When gaseous CFCl2Br (name: bromodichlorofluoromethane) is calculated with binary-encounter-Bethe (BEB) theory on Hartree-Fock orbitals with an ωB97M-V threshold (remark: not checked against measurements), the peak total electron-impact ionization cross section is 11.7 Å² and the electron energy at the peak of the ionization cross section is 77 eV.
We ran binary-encounter-Bethe (BEB) theory on Hartree-Fock orbitals with an ωB97M-V threshold on gaseous WF5(NHtBu) (name: (tert-butylamido)pentafluorotungsten) (remark: not checked against measurements; Hartree-Fock's electronic state may differ from DFT's) and found that its peak total electron-impact ionization cross section is 18.9 Å² and its electron energy at the peak of the ionization cross section is 99 eV.
We ran binary-encounter-Bethe (BEB) theory on Hartree-Fock orbitals with an ωB97M-V threshold on gaseous TaCl3(OEt) (name: trichloro(ethoxo)tantalum) (remark: not checked against measurements; Hartree-Fock's electronic state may differ from DFT's) and found that its peak total electron-impact ionization cross section is 19.3 Å² and its electron energy at the peak of the ionization cross section is 76 eV.
We ran binary-encounter-Bethe (BEB) theory on Hartree-Fock orbitals with an ωB97M-V threshold on gaseous MoCl4 (name: molybdenum tetrachloride) (remark: not checked against measurements; Hartree-Fock's electronic state may differ from DFT's) and found that its peak total electron-impact ionization cross section is 15.7 Å² and its electron energy at the peak of the ionization cross section is 74 eV.
When gaseous BiS (name: bismuth monosulfide) is calculated with binary-encounter-Bethe (BEB) theory on Hartree-Fock orbitals with an ωB97M-V threshold (remark: not checked against measurements), the peak total electron-impact ionization cross section is 8.97 Å² and the electron energy at the peak of the ionization cross section is 51 eV.